baddeleyite-type hafnium oxide, N(i) defect, charge state 0, 3-fold coordinated O site, C1 symmetry
functional: HSE06 at r2SCAN's lattice
N–O bond length at the defect: 1.379 Å